DFT results

Q: What does DFT-r2SCAN give for an O atom (bonded to 3 Ga; 3.54 Å from the defect) at an O vacancy (charge +2; the missing O was bonded to 2 Ga and 1 Zn; nearest metals Zn at 2.1 Å, Ga at 2.1 Å, Ga at 2.5 Å, Ga at 3.1 Å and Ga at 3.7 Å) in amorphous Ga-Zn-O with Ga:Zn = 1:1 (remark: not checked against measurements; a learned potential made the glass; includes a lasting rearrangement of the glass; without the cell's charged background, about 0.2 eV higher per unit of positive charge; with the core hole its sign may differ)?
A: The initial-state O 1s core-level shift (CLS) from the mean O binding energy in the defect-free film is -0.10 eV and the ΔE_B(O 1s, initial state) with respect to the same site in the defect-free cell is -0.19 eV.